First-principles data

Crystal  Symmetry  Method  Computed least direct gap [eV]
palladium scandium oxide (PdSc2O4)  P4/ncc  DFT-r2SCAN  0.86